First-principles data

## MoCo3Si3Ge [P1]
DFT (r2SCAN) results
density: 7.349 g/cm³
average nearest-neighbor distance: 2.320 Å
lattice parameter along the a axis: 4.570 Å
lattice parameter b: 4.607 Å
lattice parameter c: 4.612 Å
mean Si–neighbor distance (13 nearest neighbors): 2.641 Å

## BaIrPtGa2 [P4/nmm], (100) surface plane, 4.4 Å thick film
DFT (r2SCAN) results
workfunction: 3.1 eV

## TaS2H [R3m], nanosheet, 1-layer-thick film
DFT-LDA results
ionization potential: 6.8 eV

## Sc8C4N [R-3m], Si atom occupying a C lattice site (site 2 of 2), 25% Si doping
DFT (r2SCAN) results
lattice parameter c: 16.44 Å
mean distance between the dopant and its 6 nearest neighbours: 2.512 Å
ΔV_atom/V_atom: 8.033 %